Simulation summary

- amorphous Al$_{2}$O$_{3}$ layer on the SnO(001) substrate, model's 2 Al atoms bonded to six O in the amorphous Al2O3 in a stack: PBEsol on HSE06+D3(BJ) geometries (remark: atoms' shifts narrowly missed their lab check; one small model of the interface; the frozen core made Al's shifts 12% off in test molecules) mean initial-state Al 2p binding energy shift relative to the average in the amorphous Al$_{2}$O$_{3}$ interior 0.03 eV, lowest initial-state Al 2p BE shift with respect to the average line position inside the a-Al$_{2}$O$_{3}$ -0.27 eV, highest Al 2p core-level BE shift excluding final-state effects, referenced to the mean line inside the amorphous Al$_{2}$O$_{3}$ 0.32 eV
- Ti$_{3}$AlC(001)/amorphous HfO$_{2}$/Ti$_{3}$AlC(001), model's 3 Al atoms bonded to eight Ti and one O in the electrode in a stack: PBEsol on r2SCAN geometries (remark: atoms' shifts narrowly missed their lab check; one small model of the interface; the stack's own moments are left out; the frozen core made Al's shifts 12% off in test molecules) mean Al 2p XPS binding-energy shift (initial-state approximation, referenced to the mean line position inside the electrode) 0.48 eV, lowest aluminum 2p core-level binding-energy shift (initial state) from the average over the interior of the electrode 0.35 eV, maximum initial-state contribution to the Al 2p binding-energy shift, measured from the mean line inside the electrode 0.59 eV